Calculated properties

K$_{3}$NaTe$_{2}$O$_{8}$ [#164] by DFT-PBEsol → mean electron effective mass 0.53 electron masses
fluorite CdF$_{2}$(111) slab [#225], 19.0 Å thin film by PBEsol+D3(BJ) (remark: doubtful: it includes the strain energy of another functional's geometry) → surface energy 0.65 J/m²
HfZrS3Se [Pm], sheet, 2 layers by PBE0@PBE → electron affinity 4.55 eV
WMo [#67] by DFT (LDA) (remark: doubtful: it includes the strain energy of another functional's geometry) → formation energy 0.01 eV per atom